Computed values

HSE06 gives V$_{3}$W$_{3}$Cr$_{2}$(010) surface (space group Immm, orthorhombic) (4.3 Å thick film) (remark: doubtful: it includes the strain energy of another functional's geometry) a surface energy of 3.4 J/m2.
PET-OMat-S (machine-learned potential) predicts that the (11-20) surface of Co2Pd3Ni (space group P3m1) (7.9 Å film) has a surface energy of 1.7 J/m2.
PBEsol gives ZrSb(010) surface (space group Cmcm, orthorhombic) (10.4 Å thick film) a surface energy of 1.0 J/m2.
HSE06 gives the (110) surface of Sr3PbTe4 (space group P4/mmm) (16.4 Å film) a surface energy of 0.3 J/m2.
rev-vdW-DF2 predicts that BaCdBiF(100) surface (space group P4/nmm, tetragonal) (4.6 Å thick film) (remark: doubtful: it includes the strain energy of another functional's geometry) has a surface energy of 0.5 J/m2.
r²SCAN gives Mg$_{6}$AuBi$_{2}$(10$\bar{1}$0) surface (space group P$\bar{6}$2m, hexagonal) (6.6 Å thick film) a surface energy of 0.5 J/m2.
r²SCAN predicts that Sc$_{2}$NiIn$_{2}$Sn$_{4}$(100) surface (space group Cmmm, orthorhombic) (8.5 Å thick film) has a surface energy of 0.9 J/m2.
HISS predicts that MgCdZnSe$_{3}$(11$\bar{2}$0) surface (space group P3m1, trigonal) (6.2 Å thick film) (remark: doubtful: it includes the strain energy of another functional's geometry) has a surface energy of 0.4 J/m2.
r²SCAN gives the (110) surface of Hf4ZrC5 (space group I4/m) (5.2 Å film) a surface energy of 3.0 J/m2.
HSE06 predicts that the (110) surface of La3CuO6 (space group P2/m) (6.3 Å film) has a surface energy of 0.7 J/m2.
HSEsol predicts that TiTa$_{6}$Nb$_{2}$(11$\bar{2}$0) surface (space group P$\bar{3}$m1, trigonal) (4.6 Å thick film) (remark: doubtful: it includes the strain energy of another functional's geometry) has a surface energy of 2.6 J/m2.
r²SCAN+SOC predicts that the (10-10) surface of Mg2Ge (space group P-62m) (18.5 Å film) has a surface energy of 0.9 J/m2.
PBEsol predicts that the (11-20) surface of NiCu3Al (space group R3m) (7.8 Å film) has a surface energy of 1.7 J/m2.
r²SCAN gives CsTlF$_{2}$(001) surface (space group C2/m, monoclinic) (10.8 Å thick film) a surface energy of 0.2 J/m2.
PBEsol predicts that the (101) surface of CaMg5La4 (space group P4/mmm) (15.4 Å film) has a surface energy of 0.9 J/m2.
HSE06 predicts that LiVF$_{6}$(100) surface (space group C2/m, monoclinic) (11.3 Å thick film) has a surface energy of 0.1 J/m2.
HSE06 gives the (10-10) surface of Hf6GaSb2 (space group P-62m) (19.4 Å film) (remark: doubtful: it includes the strain energy of another functional's geometry) a surface energy of 1.8 J/m2.
r²SCAN+D3(BJ)-ATM predicts that Sr$_{2}$MgSn(110) surface (space group Fm$\bar{3}$m, cubic) (14.2 Å thick film) has a surface energy of 0.6 J/m2.
HSEsol gives LaNiGa(11$\bar{2}$0) surface (space group P6$_{3}$/mmc, hexagonal) (4.3 Å thick film) (remark: doubtful: it includes the strain energy of another functional's geometry) a surface energy of 1.2 J/m2.
HSE12 gives La$_{2}$Ni$_{2}$Ga(010) surface (space group C2/c, monoclinic) (11.0 Å thick film) (remark: doubtful: it includes the strain energy of another functional's geometry) a surface energy of 1.1 J/m2.
r²SCAN predicts that KNaLaNbO$_{5}$(100) surface (space group P4/nmm, tetragonal) (8.6 Å thick film) has a surface energy of 0.9 J/m2.
PBEsol gives Au$_{3}$Ag$_{4}$(001) surface (space group C2/m, monoclinic) (12.5 Å thick film) a surface energy of 1.0 J/m2.
PBEsol predicts that Fe$_{4}$Co$_{3}$Pd(110) surface (space group I4$_{1}$/amd, tetragonal) (4.1 Å thick film) has a surface energy of 2.2 J/m2.
SG4 gives D024 ZrPt$_{3}$(0001) surface (space group P6$_{3}$/mmc, hexagonal) (11.5 Å thick film) (remark: doubtful: it includes the strain energy of another functional's geometry) a surface energy of 2.2 J/m2.